Simulation summary

| Formula | Symmetry | Method | Wavelength of the dip in R(λ) [nm] | Reflectance at the local minimum of the reflection spectrum [%] |
|---|---|---|---|---|
| Ba4PtCu3 | Pmm2 | r2SCAN | 480 | 41 |
| TaCu₃Zn₂ | #123 | r2SCAN | 500 | 31 |